First-principles data

CaCu₂GeS₄ (I4̄2m), (100)-oriented surface, 5.8 Å film by r²SCAN -> E_vac − E_CBM 3.6 eV
K₂MoO₂S₂ (C2/c), (001)-oriented surface, 8.2 Å film by GGA-PBEsol -> E_vac − E_CBM 3.4 eV
In2Ga2STe3 (R3m), (11-20) surface, 6.2 Å film by HSE -> E_vac − E_CBM 4.1 eV
orthorhombic CsO4I (Pnma), (001) surface, 21.6 Å film by GGA-PBEsol -> E_vac − E_CBM 4.7 eV
SrGe2As2, sheet by HSE -> E_vac − E_CBM 3.4 eV
Li2InSbSe4 (I-4m2), (100) surface, 11.1 Å film by LDA -> E_vac − E_CBM 4.9 eV
Mg2AuGaSe4 (I-42m), (100) surface, 5.9 Å film by GGA-PBEsol -> E_vac − E_CBM 4.4 eV
ordered GaSe₀.₅S₀.₅ (R3m), 2D form, 2 layers by LDA (remark: doubtful) -> E_vac − E_CBM 4.5 eV
BaSbO₂Cl (Cmcm), (100)-oriented surface, 11.6 Å film by r²SCAN -> E_vac − E_CBM 2.7 eV
B1 AgF, (001)-oriented surface, 4.9 Å film by r²SCAN -> E_vac − E_CBM 5.3 eV
Sr₂CdO₃ (P3̄m1), (101̄0)-oriented surface, 12.3 Å film by r²SCAN -> E_vac − E_CBM 2.2 eV
Ra₂TlTaO₆ (Fm3̄m), (110)-oriented surface, 12.0 Å film by HSE -> E_vac − E_CBM 4.4 eV
Cd₄SnSe₅ (I4/mmm), (100)-oriented surface, 4.0 Å film by HSE -> E_vac − E_CBM 3.7 eV
As2Se3, S substituting for Se (3-fold site) in a sheet, 1 in 27 by r²SCAN -> E_vac − E_CBM 4.6 eV
PtTeCl₂ (P1̄), 2D form, 4 layers by TASK -> E_vac − E_CBM 5.4 eV
ZrP₂O₆F₂, V_O[0] in a sheet, 33-atom cell by HSE (remark: doubtful) -> E_vac − E_CBM 3.3 eV
α-UO₃ (P3̄m1), (101̄0)-oriented surface, 16.3 Å film by HSE -> E_vac − E_CBM 5.3 eV
LiUN₂ (I4₁/amd), (001)-oriented surface, 11.0 Å film by HSE (remark: doubtful) -> E_vac − E_CBM 1.5 eV
InAlTe2 (R3m), (11-20) surface, 6.1 Å film by HSE (remark: doubtful: this k-mesh is coarse for a metal) -> E_vac − E_CBM 3.9 eV
PbI₂ (P3m1), 2D form, 4 layers by r2SCAN+rVV10 -> E_vac − E_CBM 3.8 eV
Cs₂MgI₄ (I4/mmm), (100)-oriented surface, 14.5 Å film by PBEsol+D3 -> E_vac − E_CBM 2.7 eV
MgAg2SiTe4 (I-42m), (100) surface, 6.3 Å film by TASK (remark: doubtful: the cells may differ in a second way, such as a distortion that only some of them made, so their differences needn't come from the stated change) -> E_vac − E_CBM 2.8 eV
RaFAt (P4/nmm), (100)-oriented surface, 9.6 Å film by HISS -> E_vac − E_CBM 1.8 eV
CuC₄NH₃I (P1̄), 2D form, 2 layers by HSE06+D3 -> E_vac − E_CBM 3.2 eV
ordered MgS₀.₅Se₀.₅ (Pmmn), (100)-oriented surface, 3.8 Å film by r²SCAN -> E_vac − E_CBM 3.1 eV
ordered InAs₀.₈Sb₀.₂ (Imm2), (100)-oriented surface, 4.4 Å film by r²SCAN -> E_vac − E_CBM 3.5 eV
BaAg₂GeS₄ (I222), (001)-oriented surface, 11.9 Å film by GGA-PBEsol -> E_vac − E_CBM 3.8 eV
HgSnS (P3m1), (112̄0)-oriented surface, 3.9 Å film by HSE -> E_vac − E_CBM 3.6 eV
Cs₂TlVSe₄ (I4̄2m), (100)-oriented surface, 8.4 Å film by HISS -> E_vac − E_CBM 3.2 eV
CdGa₂SnO₆ (C2/c), (001)-oriented surface, 8.3 Å film by HSE -> E_vac − E_CBM 4.8 eV
ordered Sc₀.₅In₀.₅N (Pmc2₁), (010)-oriented surface, 12.2 Å film by TASK -> E_vac − E_CBM 2.9 eV
NaAgC₂ (P4/mmm), (110)-oriented surface, 7.9 Å film by PBEsol+D3(BJ) -> E_vac − E_CBM 3.6 eV